Calculated properties

Crystal, System, Functional, Remark, Thermodynamic charge transition level ε(+2/+1) referenced to the GaN valence band maximum [eV]
missing oxygen atom with 2 added hydrogen atoms near the GaN(0001)/Al₂O₃ interface, "2.7 Å into amorphous Al₂O₃ from interface 1 (Ga face, (0001), of GaN)", hybrid DFT (HSE06), one site in one model; one charge is only metastable; this method missed its lab check, 4.06